With r2SCAN, we obtain for Ba2BN2Cl in R-3m an in-plane (ab) electron effective mass of 0.45 m0 and an electron m* (∥ c) of 0.47 m0.